Computed values

| Crystal | System | Theory | Remark | Result |
|---|---|---|---|---|
| gas-phase Si(SH)$_{4}$ fragmentation yielding Si(SH)$_{3}$ and SH | - | B2GP-PLYP-D3(BJ)//ωB97X-D3(BJ) | not checked against measurements | energy required to break the bond at T = 0 K 3.63 eV |
| NH$_{2}$/NH-terminated a-Si$_{3}$N$_{4}$ (4.3 NH$_{2}$ nm⁻², 4.3 NH nm⁻²) | surface N atom (bonded to 2 H and Si, and to Cl of the adsorbate; 0.9 Å below the adsorbate-free surface's top heavy atom) beside intact adsorbed Cl2, adsorbate coverage of 0.86 per nm² | HSE06 ΔSCF on r2SCAN+rVV10 geometries | its lab check passed, but had no case like this; one small patch, and a learned potential made the glass; the surface is metastable, as it has a lower form | N 1s BE (vs. E$_{vac}$ of the adsorbate-free surface, one-point calibration to experiment) 403.27 eV; N 1s core-level shift with respect to the substrate line 2.20 eV |